Computed values

[r²SCAN on HSE06 geometries] HfO2 in Pca21, F on O's site next to Sc on Hf's site, charge +1, spin 1/2, on the O site with 3 Hf at a mean 2.10 Å, about C1 symmetry, nucleus: Sc with 6 O at 2.08 to 2.27 Å and 1 F at 2.15 Å, part of the defect, 2.27 Å from the atom with the most spin (remark: not checked against measurements; a lower, rearranged state exists; the electron may be partly the host's own): quadrupole coupling eQVzz/h of ⁴⁵Sc = 17.5 MHz